Calculations on the (110) face of arsenopyrite-type FeAsTe (8.2 Å thick film) with r²SCAN yield an E_vac − E_CBM of 4.66 eV.
With PBEsol, we obtain for V_Zn^0 (next to 6 Ag, 2 Al and 4 Zn) in monoclinic Ag3Zn4Al2 in No. 12 (relative to the pure elements, supercell of 36 atoms) (remark: doubtful) an E_form of 0.33 eV.
Calculations on a neutral Mo vacancy (3-fold site) in TaMoC2 in P-6 (36-atom cell) with SG4 yield a mean density of states in a window of roughly ±0.4 eV centred on EF of 0.330 states/eV per atom.
With PBEsol, we obtain for Cl_O (next to 2 Al) in orthorhombic Ca2MnAlO5 in No. 46 (1 in every 20 substituted) (remark: doubtful: it relaxed to a cell whose proportions differ from the given one's by over 8%) a mean density of states in a window of roughly ±0.4 eV centred on EF of 0.067 states/eV per atom, a spin polarization ratio near the Fermi energy of 11.55 %, a net μ_spin per cell of 16.9 μ_B and a maximum local spin moment of 3.450 μ_B.
Calculations on Ta_Ti in tetragonal ScTi2Fe3 in No. 123 (1 in every 8 substituted) with HSE06 yield a substitutional energy of -0.24 eV.
With HSE06, we obtain for Fe substituting for W (site 1 of 2) in NbW3Se8 in Imm2 (1 in 6) (remark: doubtful: it includes the strain energy of another functional's geometry) a substitutional energy of 1.90 eV.
With rMS-RPBEl, we obtain for Hf2RuZn in P4/mmm (remark: doubtful: it includes the strain energy of another functional's geometry) a heat of formation of -0.50 eV per atom.
Calculations on cubic Cu6InO8 in No. 225 with r²SCAN+D3(BJ) yield a heat of formation of -0.87 eV per atom.
With r²SCAN, we obtain for monoclinic Hf6PdCu in No. 12 a cell parameter a of 6.318 Å, a unit-cell edge length b of 6.317 Å and a lattice parameter c of 8.522 Å.
With HSE06, we obtain for the (11-20) face of rhombohedral LaAgSeTe in No. 166 (4.7 Å thick film) an E_vac − E_CBM of 3.04 eV.
Calculations on the (11-20) surface of Tl2GeF6 in P-3m1 (5.8 Å film) with r²SCAN yield a mean nearest-neighbour (NN) spacing of 1.981 Å, a slab thickness d between the centres of the outermost atoms of 4.604 Å and a min. internuclear distance of 1.780 Å.
Calculations on a nanosheet of triclinic NbSe2IBr in No. 2 (layer number N = 1) with r²SCAN+D3(BJ) yield an IP of 5.44 eV.